Simulation summary

Within HSE06 on r²SCAN geometries, an O atom (bonded to 3 In and 1 Ga; to 1 In, 1 Ga and 1 Zn without the defect; 3.68 Å from the defect) at interstitial H (charge -1; as a hydroxyl; nearest metals Zn at 2.6 Å, In at 2.7 Å, In at 2.7 Å, Ga at 3.0 Å and Ga at 3.3 Å) in low-density non-crystalline InGaZnO₄ (mass density 5.24 g/cm³) (remark: such values missed their lab check; a learned potential made the glass; metals trap two of the electrons, and in HSE06 such forms are almost never as stable as charge +1; includes a lasting rearrangement of the glass) is found to have a quadrupole coupling C_Q of ¹⁷O of -3.15 MHz.
Within HSE06 on r²SCAN geometries, an O atom (bonded to 1 In and 2 Ga; 3.31 Å from the defect) at an O vacancy holding two H (charge 0; as two H on metals; the missing O was bonded to 3 In; nearest metals In at 1.9 Å, In at 2.2 Å, In at 2.3 Å, Zn at 2.9 Å and Zn at 3.2 Å) in amorphous In-Ga-Zn oxide (In:Ga:Zn = 4:2:3) (remark: such values missed their lab check; a learned potential made the glass) is found to have a quadrupole coupling C_Q of ¹⁷O of 5.66 MHz.
Within DFT (r2SCAN), an O atom (bonded to 3 Ga; 2.85 Å from the defect) at an O vacancy (charge 0; the missing O was bonded to 4 Ga; nearest metals Ga at 1.8 Å, Ga at 2.1 Å, Ga at 2.3 Å, Ga at 2.3 Å and Ga at 3.2 Å) in amorphous InGaO_x (In/Ga = 1/2) (remark: such values missed their lab check; a learned potential made the glass) is found to have a quadrupole coupling C_Q of ¹⁷O of 6.97 MHz and a field-gradient asymmetry η of 0.55.
Within HSE06 on r²SCAN geometries, an O atom (bonded to 3 Ga at 1.83 to 1.96 Å) in non-crystalline In–Ga–Zn oxide with [In]:[Ga]:[Zn] = 1:3:2 (defect-free, quenched sample 1) (remark: such values missed their lab check; a learned potential made the glass) is found to have a quadrupole coupling C_Q of ¹⁷O of 4.64 MHz.